r2SCAN meta-GGA gives Na3Sb(AsF6)2F6 [#149] (remark: without LO-TO splitting) a highest Γ-point phonon frequency of 743 cm-1.

HSE06 hybrid DFT predicts that GaAlSb2 [#115] (remark: without LO-TO splitting) has a highest Γ-point phonon frequency of 333 cm-1.

r2SCAN+rVV10 predicts that phenakite-type Be2GeO4 (remark: without LO-TO splitting) has a highest Γ-point phonon frequency of 959 cm-1.

r2SCAN+rVV10 predicts that Sb2SiO5 [#15] (remark: without LO-TO splitting) has a highest Γ-point phonon frequency of 1040 cm-1.

r2SCAN meta-GGA predicts that tetragonal LiYO2 [#141] (remark: without LO-TO splitting) has a highest Γ-point phonon frequency of 510 cm-1.

r2SCAN+rVV10 predicts that In3IBr2 [Cmcm] (remark: without LO-TO splitting) has a highest Γ-point phonon frequency of 121 cm-1.

r2SCAN meta-GGA gives RhSbTe [#29] (remark: without LO-TO splitting) a highest Γ-point phonon frequency of 220 cm-1.

r2SCAN+D4 predicts that beta-zirconium nitride bromide (remark: without LO-TO splitting) has a highest Γ-point phonon frequency of 624 cm-1.